Simulation summary

Crystal & System & Functional & Remark & Minimum log10 ratio of the uptake rate on W(110) to that on Si$_{3}$N$_{4}$ at 250 °C & Minimum log10 ratio of the uptake rate on W(110) to that on Si$_{3}$N$_{4}$ at 400 °C & Upper limit of log10 of the uptake rate on W(110) over that on Si$_{3}$N$_{4}$ at 250 °C & Upper limit of log10 of the uptake rate on W(110) over that on Si$_{3}$N$_{4}$ at 400 °C \\
\hline
bare W(110) versus amorphous Si3N4 with 4.3 NH2 and 4.3 NH per nm² & initial uptake of MoOF4 after the inhibitor acetic acid (100 Pa; a layer with a one-molecule gap in each cell wherever it stays), precursor at 10 Pa & transition-state theory on rev-vdW-DF2//r²SCAN+rVV10 (no better than guessing on published processes) & this method missed its lab check on sticking probabilities; first steps on ideal surfaces, not a film's selectivity; one patch of a glass that a learned potential made; the limits are for a further step that takes 1 s or no time; the slab has a lower form; this approach missed its lab check on selectivity; uptake on Si3N4 may be too low; uptake on W(110) is rough & -0.7 & -3.6 & 4.9 & 4.7 \\